First-principles data

We ran PET-OMat-S (machine-learned potential) on TlYTe2 [R3m, No. 160] and found that its bulk modulus is 30 GPa.
We ran GGA-PBEsol on MgHg2Te3 [Imm2, No. 44] and found that its bulk modulus is 40 GPa.
We ran MACE-MPA-0+D3(BJ) (machine-learned potential) on Ag2InAlO4 [P-3m1, No. 164] and found that its bulk modulus is 134 GPa.
We ran GGA-PBEsol on YScTe [P4/nmm, No. 129] and found that its bulk modulus is 75 GPa.
We ran PET-OMAD-S (machine-learned potential) on Mg2La2Sb2N [I4/mmm] and found that its bulk modulus is 64 GPa.
When Sn3Ge3S3Te2Se [Cm] is calculated with PET-MAD-S 1.6 (machine-learned potential), the bulk modulus is 27 GPa.
We ran PET-OMat-S (machine-learned potential) on B2Al4AsSb5 [P3m1, No. 156] and found that its bulk modulus is 59 GPa.
We ran GGA-PBEsol on NbAu5 [Cmmm, No. 65] and found that its bulk modulus is 179 GPa.
We ran PET-MAD-S 1.6 (machine-learned potential) on Ti3WRu4 [Pmmm, No. 47] and found that its bulk modulus is 176 GPa.
When rock-salt caesium bromide is calculated with GGA-PBEsol, the bulk modulus is 13 GPa. In experiments on CsBr (CsCl structure, Pm-3m), the bulk modulus is 15.93 GPa (293 K, adiabatic, ultrasonic pulse).
We ran GGA-PBEsol on CaLuNO [Pmma, No. 51] and found that its bulk modulus is 112 GPa.
We ran PET-OMat-S (machine-learned potential) on Ti3ZnC [P63/mmc, No. 194] and found that its bulk modulus is 115 GPa.
We ran PET-MAD-S 1.6+D3(BJ) (machine-learned potential) on HgAlSCl [P3m1, No. 156] and found that its bulk modulus is 23 GPa.
We ran rVV10 on YHBrI [P63mc, No. 186] and found that its bulk modulus is 30 GPa.
We ran SevenNet-0+D3(BJ) (machine-learned potential) on ZrTeHI [R3m, No. 160] and found that its bulk modulus is 34 GPa.
We ran PET-MAD-S 1.6 (machine-learned potential) on ScPtGa [P-6m2] and found that its bulk modulus is 119 GPa.
We ran PET-OMat-S (machine-learned potential) on Ga2AlBAs4 [P3m1, No. 156] and found that its bulk modulus is 71 GPa.
When CrCdInF6 [P312] is calculated with GGA-PBEsol, the bulk modulus is 34 GPa.
When Li2TlGaTe4 [I-4] is calculated with PET-OMAD-S+D3(BJ) (machine-learned potential), the bulk modulus is 31 GPa.
When CdGaAsS [R3m, No. 160] is calculated with GGA-PBEsol, the bulk modulus is 65 GPa.
When Ba2LaAsO6 [C2/m, No. 12] is calculated with MACE-MPA-0 (machine-learned potential), the bulk modulus is 122 GPa.
When Sn2AsI [R-3m, No. 166] is calculated with GGA-PBEsol, the bulk modulus is 41 GPa.
We ran PET-OMAD-S+D3(BJ) (machine-learned potential) on Sc2InYN4 [Cmmm, No. 65] and found that its bulk modulus is 194 GPa.
When MoTi4C5 [I4/m, No. 87] is calculated with PET-OMAD-S (machine-learned potential), the bulk modulus is 271 GPa.